Calculated properties

Crystal, System, Functional, Remark, Distance from W to its nearest bonded C neighbour [Å], max. W-C bond distance [Å], W–O bond length to the surface [Å], "Height along the surface normal, measured from the adsorbate-free slab's topmost heavy atom [Å]"
(101) surface of α-cristobalite SiO2 with a single-silanol density of 4.9 nm⁻², "W atom (in C5O5W; bonded to 5 C, and to O of the surface) of the adsorbed product of the step W(CO)6 → W(CO)5* + CO, 0.61 nm⁻² coverage", r²SCAN+rVV10, the product may have lower forms, 1.96, 2.05, 2.31, 2.1